Calculated properties

Crystal, Symmetry, System, Method, Theoretical largest gap near EF [eV], Theoretical electronic gap between occupied and empty levels [eV]
WMo3S2Se6, "Pm, monoclinic", "neutral selenium vacancy defect (VSe) (site 2 of 6), periodic cell with 24 atoms", r2SCAN50, 2.282, 2.282